Calculated properties

r2SCAN+rVV10 run on InGaZnO4 in the amorphous state, reaction Zn-O + HF → Zn-F + H-O of one molecule with one Zn-O bond, at one 1.99 Å bond picked for a low product, with the attacked Zn bonded to 4 O, and the leaving O to 1 Ga, 1 Zn and 1 In at angles of 100° and 116° to the bond, in the product (remark: a learned potential made the glass; other bonds change too; the molecule falls apart with no barrier) finished: partial charge of the attacked zinc from Bader analysis = 1.30 e, Bader charge of the leaving oxygen = -1.30 e, net atomic charge of the molecule's F from Bader analysis = -0.79 e, AIM charge on the hydrogen atom being transferred = 0.66 e
r2SCAN+rVV10 run on Zn2SiO4 in the amorphous state, reaction Zn-O + H2O → Zn-OH + H-O of one molecule with one Zn-O bond, at one 1.93 Å bond picked for a low transition state, with the attacked Zn bonded to 4 O, and the leaving O to 1 Si and 2 Zn at angles of 107° and 117° to the bond, with the molecule beside it, before it reacts (remark: a learned potential made the glass; other bonds change too) finished: partial charge of the attacked zinc from Bader analysis = 1.31 e, Bader charge of the leaving oxygen = -1.48 e, net atomic charge of the molecule's O from Bader analysis = -1.30 e, AIM charge on the hydrogen atom being transferred = 0.66 e